Calculated properties

We ran DFT (r2SCAN) on D023 HfAl₃ [I4/mmm] and found that its magnetic moment is 0.0 μB/atom. We ran DFT (r2SCAN) on DyCoGa5 [P4/mmm] and found that its resistivity at 300 K of a square wire 8 nm wide in r2SCAN is 24.5 μΩ cm. When HfAl₂Ge (hafnium aluminum germanide) [I4/mmm] is calculated with DFT (r2SCAN), the formation energy is -0.4 eV/atom. When Mg₅Bi₂Sb₈ (magnesium bismuth antimonide) [I4₁22] is calculated with r²SCAN+rVV10, the bulk modulus is 33 GPa. When the (011) surface plane of ScIrAl intermetallic [Cmcm] is calculated with DFT (r2SCAN), the work function is 3.9 eV. When KNaCaHgBiP [Pmc2₁] is calculated with r²SCAN+rVV10, the magnetic moment is 0.0 μB/atom. We ran DFT (r2SCAN) on orthorhombic CaFeO₃(121) and found that its surface energy is 1.0 J/m2. When Mo2CF2 [P-3m1] is calculated with r²SCAN+D4, the shear modulus is 53 GPa and the Young's modulus is 135 GPa. When Ca3As2O6 [R-3] is calculated with DFT (r2SCAN), the formation energy is -2.5 eV/atom. When the (011̄5) surface plane of NaSc₃S₄ (sodium scandium sulfide) [R3̄m] is calculated with r²SCAN+rVV10, the work function is 2.9 eV. We ran perturbation theory (r²SCAN) on ordered AgIn₀.₅Ga₀.₅Te₁.₅Se₀.₅ [P1] (temperature: 900, bands: hse06, carriers: holes, doping: 19) and found that its electronic permittivity, as AMSET was given it is 9.5. We ran r²SCAN+U on La₂Mn₂O₇ (lanthanum manganese oxide) [Fd3̄m] and found that its magnetic moment is 0.5 μB/atom. We ran r²SCANh on LiAu₃Ga₄S₈ (lithium gold gallium sulfide) [Pmc2₁] and found that its calculated band gap with spin-orbit coupling is 2.41 eV, its density is 5.34 g/cm³ and its energy above competing phases is 35 meV/atom. We ran r²SCAN+rVV10 on Mg₂CdSeS₂ [Cmc2₁] and found that its magnetic moment is 0.0 μB/atom. When the (111) surface of OsGe2 [C2/m] is calculated with DFT (r2SCAN), the surface energy is 1.5 J/m2. When NaC₆ (sodium carbide) [P2/m] (spin-orbit: if heavy) is calculated with linear response in r²SCAN, the electron-phonon coupling λ is 1.01. We ran HSE06, with r²SCAN's spin-orbit correction on rock salt BaO (wavelength: 248, thickness: 2000, diameter: 80, bias: 5, gap: HSE06, bands: semilocal, permittivity: 34) (remark: with an input set by hand) and found that its calculated band gap in the photodiode is 3.26 eV. When IrSi₃As₃ [Pmn2₁] is calculated with DFT (r2SCAN), the shear modulus is 76.8 GPa and the Young's modulus is 188 GPa. We ran r²SCAN+rVV10 on the (102) surface plane of KCu₂Se₂ (potassium copper selenide) [I4/mmm] and found that its surface energy is 0.5 J/m2. We ran r²SCAN+rVV10 on Y₃Ag₃Sb₄ (yttrium silver antimonide) [I4̄3d] and found that its shear modulus is 39 GPa and its Young's modulus is 101 GPa. When Hf3NbNi2 [Fd-3m] is calculated with DFT (r2SCAN), the shear modulus is 46.7 GPa and the Young's modulus is 127 GPa. When GeSeS [Pmmn] is calculated with r²SCAN+D4, the shear modulus is 16 GPa and the Young's modulus is 41 GPa. When RuWO₄ (ruthenium tungsten oxide) [Cmmm] is calculated with r²SCAN+U, the volume is 11 Å³/atom. We ran Boltzmann equation in r²SCAN on YGeAsO₆ [P3̄1c] and found that its share of the lattice thermal conductivity that is tunnelling between modes at 300 K by the Boltzmann equation in r2SCAN is 3.15 %, its ratio of the best direction's lattice thermal conductivity to the worst's at 300 K by the Boltzmann equation in r2SCAN is 1.35, its lattice thermal conductivity in its worst direction at 300 K by the Boltzmann equation in r2SCAN is 12.29 W/(m K), its mean width of the phonons, as a share of their frequency, at 300 K by the Boltzmann equation in r2SCAN is 0.98 % and its mean lattice thermal conductivity in r2SCAN at 300 K is 15.2 W/(m K).